Calculations on FeSeF (No. 156) with TM yield a magnetic moment per atom of 1.0 μ_B/atom. With DFT (PBEsol), we obtain for Ni5Al (No. 189) a magnetic moment per atom of 0.1 μ_B/atom. With DFT (PBEsol), we obtain for the (110) facet of Heusler MnFe2Al (film thickness 7.9 Å) (remark: not the ground state) a magnetic moment per atom of 0.9 μ_B/atom. Calculations on the (010) surface of CoFe2Se4 (C2/m) (8.7 Å film) with DFT (r2SCAN) (remark: doubtful) yield a magnetic moment per atom of 0.6 μ_B/atom. Calculations on HfTiBr5I (No. 8) with HSE12s yield a magnetic moment per atom of 0.2 μ_B/atom. Calculations on BaCuCrTe3 (No. 11) with HISS yield a magnetic moment per atom of 0.5 μ_B/atom. Calculations on a (11-20) film of SrIrNiZn (about 8 Å thick, with Co for the outermost Ir) with vdW-DF2 yield a magnetic moment per atom of 0.2 μ_B/atom. With DFT (r2SCAN), we obtain for Ti3Cu4Al2 (No. 164) a magnetic moment per atom of 0.2 μ_B/atom. With hybrid DFT (HSE06), we obtain for the (100) facet of BaMnIrAs2 (No. 119) (film thickness 7.9 Å) (remark: not the ground state) a magnetic moment per atom of 0.7 μ_B/atom. With r2SCAN+rVV10, we obtain for MnFe2Ni2 (No. 166) a magnetic moment per atom of 2.2 μ_B/atom. Calculations on the (100) facet of CoPtCu2 (No. 119) (film thickness 7.4 Å) with DFT-LDA yield a magnetic moment per atom of 0.5 μ_B/atom. With DFT (r2SCAN), we obtain for the (0001) surface of Mn3C2 (R-3c) (4.4 Å film) a magnetic moment per atom of 1.6 μ_B/atom. Calculations on the (110) surface of DyAsO4 (I41/amd) (5.0 Å film) with SOGGA yield a magnetic moment per atom of 0.8 μ_B/atom. Calculations on the (010) surface of W2MoVO8 (Cmm2) (10.2 Å film) with DFT-LDA yield a magnetic moment per atom of 0.1 μ_B/atom. Calculations on the (100) facet of Co2PtNi8 (No. 12) (film thickness 12.3 Å) with HISS (remark: doubtful: the cells may be in different spin or electronic states, so their differences needn't come from the stated change) yield a magnetic moment per atom of 1.1 μ_B/atom. Calculations on Ta2MnFe (No. 123) with DFT-LDA yield a magnetic moment per atom of 0.2 μ_B/atom. Calculations on the (110) surface of Sc3CoZn2 (P4/mmm) (6.8 Å film) with DFT (r2SCAN) yield a magnetic moment per atom of 0.0 μ_B/atom. Calculations on the (100) surface of Ti2NiZn5 (I4/mmm) (3.8 Å film) with PBEsol+SOC yield a magnetic moment per atom of 0.3 μ_B/atom. Calculations on MoCu5 (R32) with v2-sregTM yield a magnetic moment per atom of 0.2 μ_B/atom. Calculations on the (11-20) facet of NaTbS2 (No. 166) (film thickness 4.0 Å) with PBEsol+SOC yield a magnetic moment per atom of 1.5 μ_B/atom. Calculations on the (111) facet of Fe3Sn (No. 221) (film thickness 8.6 Å) with DFT-LDA yield a magnetic moment per atom of 1.7 μ_B/atom. With DFT (PBEsol), we obtain for the (11-20) facet of LaFe2Si (No. 166) (film thickness 6.1 Å) a magnetic moment per atom of 0.7 μ_B/atom. Calculations on the (100) surface of SrMnNiAs2 (I-4m2) (6.0 Å film) with DFT-LDA yield a magnetic moment per atom of 0.5 μ_B/atom. With r2SCAN+D3(BJ)-ATM, we obtain for the (11-20) facet of BaMoF6 (No. 166) (film thickness 7.5 Å) a magnetic moment per atom of 0.2 μ_B/atom. Calculations on the (11-20) surface of α-Fe2O3 (R-3c) (4.7 Å film) with DFT (r2SCAN) yield a magnetic moment per atom of 1.6 μ_B/atom. Calculations on a (101)-cut slab of CrAl4 (~12 Å slab cut parallel to {215} of the tetragonal parent structure, with Au occupying the outermost Al sites) with rMS-RPBEl yield a magnetic moment per atom of 0.4 μ_B/atom. Calculations on RbSmSe2 (No. 166) with DFT (PBEsol) yield a magnetic moment per atom of 1.2 μ_B/atom. With rev-vdW-DF2, we obtain for MnNiSeS3 (No. 8) a magnetic moment per atom of 0.4 μ_B/atom. With MS-PBEl, we obtain for Ta3Fe3Co5Sn (No. 8) a magnetic moment per atom of 0.6 μ_B/atom. Calculations on a 2D slab of NbMn2S6 (No. 12) (2-layer slab) with r2SCAN+rVV10 yield a magnetic moment per atom of 0.6 μ_B/atom. Calculations on Ti2WCo3AlGe2 (Pm) with DFT-LDA yield a magnetic moment per atom of 0.0 μ_B/atom. With DFT (PBEsol), we obtain for a (100)-cut slab of CeCu2Si2 (approx. thickness 8 Å, Nd instead of the outermost Ce) a magnetic moment per atom of 0.4 μ_B/atom.